DFT results

Crystal, Space group, System, Functional, Remark, Result, measured
fluorite-type PtIn2, -, -, r²SCAN, -, lattice parameter along the a axis 6.406 angstrom; density ρ 10.73 g/cm3; ⟨dNN⟩ 2.774 angstrom; shortest interatomic distance 2.774 angstrom, "a = 6.366 Å (cubic), density 10.94 g/cm³ (damiaoite)"
Ca1 Na1 O4 V1, Cmcm, "Nb-for-vanadium substitution, substituted fraction x = 1/4", DD-RSH-CAM, -, calculated widest band gap in the vicinity of the Fermi level 7.689 eV; calculated HOMO-LUMO energy gap ΔEHL 7.689 eV, -
As2 Fe1 O6 Sr2, C2/m, -, HISS, -, calculated HOMO-LUMO energy gap ΔEHL 4.212 eV; highest spin magnetic moment among all atomic sites 3.555 μ_B, -
Gd1 Pd2 Si2, Fmmm, -, HISS, -, calculated Eg 0.0 eV, -
ordered Mg0.25Cd0.25Hg0.5Se, P3m1, "neutral Li interstitial defect, 32 atoms per supercell, pure elements as reference", HSE, doubtful: it includes the strain energy of another functional's geometry, formation enthalpy -0.5 eV, -
Ga2 Mn2 Se5, P-3m1, "free-standing 2D crystal, 2 layers thick", rVV10, not the ground state, cleavage energy Ecl 0.4 J/m2, -
(0001)-oriented Al2 Sc1 Si2 surface, P-3m1, 18.5 Å thick film, r²SCAN, -, surface energy γ 1.0 J/m2, -
Al2 Cu4 Nb5 Rh4 Ti1, Fmm2, -, mBEEF, doubtful: it includes the strain energy of another functional's geometry, E_form -0.3 eV/atom, -